In4P3Sb (Amm2, no. 38) (+1.2% uniaxial strain parallel to [010]) was studied in DFT (PBE), where its largest P–ligand distance in the first coordination shell equals 2.672 Å and its mean strain normal to the load axis equals -0.323 %.
MgCuP (Pnma) (-1% biaxial strain in the (100) plane) was studied in DFT (PBEsol), where its largest P–ligand distance in the first coordination shell equals 2.728 Å and its ε⊥ (normal to the (100) plane) equals 0.612 %.
Al6AsP2Sb3 (Cm, no. 8) (+0.8% uniaxial strain parallel to [001]) was studied in DFT (PBE), where its largest P–ligand distance in the first coordination shell equals 2.482 Å and its mean strain normal to the load axis equals -0.205 %.
Ga3AlP3As (Cm) (+3% biaxial strain in the (001) plane) was studied in DFT (PBE), where its largest P–ligand distance in the first coordination shell equals 2.442 Å and its ε⊥ (normal to the (001) plane) equals -2.011 %.
TaNbAsP (Imm2) (at 7.5 GPa) was studied in DFT (PBE), where its largest P–ligand distance in the first coordination shell equals 2.540 Å and its volumetric strain equals -3.777 %.
Within DFT (PBE), AlGaIn4P6 (Pm, no. 6) (-3% uniaxial strain parallel to [100]) is found to have a largest P–ligand distance in the first coordination shell of 2.580 Å and a mean strain normal to the load axis of 0.803 %.
Cd4P6ICl (C2) (-1.6% biaxial strain in the (010) plane) was studied in r2SCAN meta-GGA, where its largest P–ligand distance in the first coordination shell equals 2.189 Å and its ε⊥ (normal to the (010) plane) equals 1.443 %.
Within DFT (PBE), In2PAs (Cm, no. 8) (+2% uniaxial strain parallel to [100]) is found to have a largest P–ligand distance in the first coordination shell of 2.621 Å and a mean strain normal to the load axis of -0.514 %.